Compound  Space group  Case  Method  Remark  Result
tausonite (TiSrO3)  -  biaxial ε∥ = +3%, (001) plane  DFT (LDA)  -  lowest optical phonon at the zone centre (negative if imaginary) -201.0 cm⁻¹
ScLiF4  R-3m  shear strain of +3% between the [0001] and [1-100] directions  DFT-PBEsol  doubtful  hole mass (harmonic mean over directions) 2.265 m_e